Crystal, Symmetry, Theory, Result
Li2GeSSe2, "Imm2, #44", r2SCAN meta-GGA, calculated bandgap 0.63 eV
YAgOSe, "R-3m, #166", DFT (PBEsol), bulk modulus B 100 GPa